Simulation summary

Cr12GaSn2 (I4/m)
functional: HSE06
mean atomic volume: 12.4 Å^3/atom

(11-20)-oriented InAl3N4 surface (R3m), 6.4 Å thick
functional: HSEsol+SOC
IP: 6.06 eV

Ag2GeSTe2 (Cm), Hg(Ag), 1/12 substitution
functional: r2SCAN
lattice constant a: 7.368 angstrom
lattice constant b: 13.13 angstrom
c-axis length: 7.004 angstrom
avg. dopant–NN distance (4 neighbors): 2.790 angstrom
volume change per atom: 0.903 %

SrLa2 (P-3m1)
functional: SevenNet-0 (machine-learned potential)
formation enthalpy: 0.09 eV/atom

(10-10)-oriented YCuZn surface (P-62m), 18.3 Å thick
functional: PBEsol
density of states within about 0.2 eV of the Fermi energy: 0.868 states/eV per atom

Mg2NiGa3, (010)-oriented film, film thickness ~8 Å, plane indexed on the ordered lattice, Li replacing the outermost Mg atoms
functional: r2SCAN
remark: doubtful
density of states within about 0.2 eV of the Fermi energy: 0.344 states/eV per atom

LiZnCl3 (Cmc21), Ga(Zn), 1/6 substitution
functional: r²SCAN+D3(BJ)
energy of substitution: 1.80 eV

(11-20)-oriented Ag6InAl surface (R-3), 11.5 Å thick
functional: r²SCAN+SOC
γ_surf: 0.83 J/m²